Computed values

intermetallic Hf₃Pd₂Al₇ (space group C2/m, monoclinic), neutral missing hafnium atom (VHf) (16-fold site), 36-atom supercell; OFR2; density of states within about 0.4 eV of the Fermi energy 0.321 states/eV per atom
scandium titanium indium carbide ScTi₂InC (space group P4/mmm, tetragonal), neutral carbon self-interstitial (Cᵢ), 30-atom supercell; r²SCAN-L; density of states within about 0.4 eV of the Fermi energy 0.619 states/eV per atom
ordered Mg₀.₅Cd₁.₅Ge (space group Pn3̄m, cubic); SCAN; density of states within about 0.4 eV of the Fermi energy 0.196 states/eV per atom
yttrium copper arsenide YCuAs₂ (space group C2/m, monoclinic), silicon-for-arsenic substitution (SiAs) (4-fold site), substituted fraction x = 1/16; r²SCAN+rVV10 (remark: doubtful: the cells may differ in a second way, such as a distortion that only some of them made, so their differences needn't come from the stated change); density of states within about 0.4 eV of the Fermi energy 0.216 states/eV per atom
ordered TaW₀.₅Mo₀.₅Se₄ (space group P1, triclinic); OFR2 (remark: doubtful: the cells may differ in a second way, such as a distortion that only some of them made, so their differences needn't come from the stated change); density of states within about 0.4 eV of the Fermi energy 0.496 states/eV per atom
indium telluride In₃Te₄ (space group R3̄m, rhombohedral), arsenic-for-indium substitution (AsIn) (site 1 of 2), substituted fraction x = 1/12; SOGGA; density of states within about 0.4 eV of the Fermi energy 0.294 states/eV per atom
scandium zinc tin silicide Sc₃Zn₄SnSi (space group P6̄, hexagonal); PBEsol+SOC; density of states within about 0.4 eV of the Fermi energy 0.412 states/eV per atom
HgInCl (space group I4/mmm), Zn substituting for Hg, 25% Zn; HSE06 (remark: doubtful: the k-mesh, or the interpolation on it, may be too coarse); density of states within about 0.4 eV of the Fermi energy 0.085 states/eV per atom
InB₂P₂As (space group P3m1, trigonal), antimony-for-arsenic substitution (SbAs), substituted fraction x = 1/4; HSE06; density of states within about 0.4 eV of the Fermi energy 0.056 states/eV per atom
ordered V₂Ge₀.₅Si₀.₅N (space group P6̄m2, hexagonal); r2SCAN; density of states within about 0.4 eV of the Fermi energy 0.742 states/eV per atom
bismuth gallium tin telluride BiGaSnTe (space group R3m, rhombohedral), phosphorus-for-tin substitution (PSn), substituted fraction x = 1/7; LDA; density of states within about 0.4 eV of the Fermi energy 0.176 states/eV per atom
ordered Ge₃.₅Si₂.₅C (space group R3m, rhombohedral), tin-for-germanium substitution (SnGe) (site 7 of 7), substituted fraction x = 1/21; PBEsol; density of states within about 0.4 eV of the Fermi energy 0.129 states/eV per atom
barium rhodium phosphide BaRh₂P₂ (space group I4/mmm, tetragonal); HSE06; density of states within about 0.4 eV of the Fermi energy 0.451 states/eV per atom
intermetallic Pt₅Cu₃ (space group R3̄m, rhombohedral), palladium-for-platinum substitution (PdPt) (site 2 of 3), dopant: Pd, 5%; BEEF-vdW; density of states within about 0.4 eV of the Fermi energy 0.782 states/eV per atom
Fe3CoPtNi3 (space group Fmmm), neutral Fe-on-Ni antisite (site 3 of 3), 32-atom cell; BEEF-vdW; density of states within about 0.4 eV of the Fermi energy 0.878 states/eV per atom; spin polarization ratio near the Fermi energy -48.50 %; net spin magnetisation per cell 49.36 Bohr magnetons; highest spin magnetic moment among all atomic sites 2.737 Bohr magnetons
niobium vanadium phosphide NbVP (space group P31m, trigonal), molybdenum-for-vanadium substitution (Mo_V), substituted fraction x = 1/9; r²SCAN-L; density of states within about 0.4 eV of the Fermi energy 0.576 states/eV per atom
Ag7In2Ga2Sn (space group Cmmm); HSE12s; density of states within about 0.4 eV of the Fermi energy 0.279 states/eV per atom
iridium copper oxide Ir₄Cu₃O₁₂ (space group Im3̄, cubic), gold-for-copper substitution (AuCu), substituted fraction x = 1/6; PBEsol; density of states within about 0.4 eV of the Fermi energy 0.727 states/eV per atom
titanium ruthenium silicide TiRuSi (space group Pnma, orthorhombic), antimony-for-silicon substitution (SbSi), dopant: Sb, 12.5%; r²SCAN+D3(BJ)-ATM; density of states within about 0.4 eV of the Fermi energy 0.458 states/eV per atom
zirconium tin selenide ZrSnSe₄, free-standing 2D crystal; rSCAN; density of states within about 0.4 eV of the Fermi energy 0.197 states/eV per atom
ordered ScTe₀.₂₅Se₀.₇₅ (space group Pm3̄m, cubic); rMS-RPBEl; density of states within about 0.4 eV of the Fermi energy 0.675 states/eV per atom
intermetallic HfZr₆In (space group P6̄m2, hexagonal); HSE12s; density of states within about 0.4 eV of the Fermi energy 0.677 states/eV per atom
HfZr₂Rh₂NiAl₃ (space group Cm, monoclinic); PBEsol; density of states within about 0.4 eV of the Fermi energy 0.552 states/eV per atom
bismuth phosphide (space group P2/m, monoclinic); HSE06; density of states within about 0.4 eV of the Fermi energy 0.114 states/eV per atom